First-principles data

Ga at the Si site near the SiO₂-on-Al₀.₂₅Ga₀.₇₅N polar-face interfaces, 2.3 Å into a-SiO₂ from interface 1, where SiO₂ meets the metal-polar (0001) face of Al₀.₂₅Ga₀.₇₅N, site with 4 bonds to O | HISS (remark: one site in one model; involves a charge at which the stack's own anions bond to each other; not converged with the cell's size; the same calculation in HSE06 missed its lab check) | +1/-1 CTL relative to the Al₀.₂₅Ga₀.₇₅N VBM 0.82 eV
a Si dangling bond (backed by three N) with P in place of the Si near the interface of Si3N4 on the polar faces of Al0.25Ga0.75N, 1.0 Å into the amorphous Si3N4 from interface 2, the N face, (000-1), of Al0.25Ga0.75N against Si3N4 | r2SCAN (remark: one site in one model; one charge is only metastable; the same calculation in HSE06 missed its lab check) | 0/-1 CTL relative to the Al₀.₂₅Ga₀.₇₅N VBM 2.96 eV